rev-vdW-DF2 run on SiN adsorbed on the Ni/Si-terminated NiSi(111) surface finished: d(N_ads–Si_surf), shortest = 1.79 Å, d(N_ads–Ni_surf), shortest = 2.13 Å, d_min(Si_ads-Si_surf) = 2.36 Å, d(Si_ads–Ni_surf), shortest = 2.58 Å, d(N–Si) in the adsorbate = 1.81 Å
RPBE run on MeNH2 adsorbed on bare CoSi2(111), ending in a Si-Co-Si trilayer, coverage 0.91 per nm², intact finished: length of the shortest adsorbate-to-surface N-Si bond = 2.02 Å